ωB97M-V//ωB97X-D3(BJ) gives the gas-phase dissociation AsCl2(OEt) → AsCl2 + OEt (remark: not checked against measurements; a structure keeps a stray imaginary mode) a 0 K bond dissociation energy of 3.13 eV.

PBE0-D3(BJ)//ωB97X-D3(BJ) predicts that the gas-phase dissociation TaO2 → TaO + O (remark: not checked against measurements) has a 0 K bond dissociation energy of 6.80 eV.

r2SCAN-D4//ωB97X-D3(BJ) predicts that TiCl(OH)3 → TiCl(OH)2 + OH (gas phase) (remark: not checked against measurements) has a 0 K bond dissociation energy of 4.64 eV.

B2GP-PLYP-D3(BJ)//ωB97X-D3(BJ) predicts that the gas-phase dissociation MoCpMe(CO)3 → MoCp(CO)3 + CH3 (remark: not checked against measurements) has a 0 K bond dissociation energy of 1.96 eV.